Computed values

| compound | case | method | remark | segregation energy at the most stable site, relative to a substitutional site in bulk Ru (negative = favorable segregation) [eV] |
|---|---|---|---|---|
| hcp-Ru STGB (11-22)[1-100] with Mo solute | one solute atom per 0.95 nm² | DFT (PBEsol) | the same calculation in r2SCAN missed its lab check | -0.17 |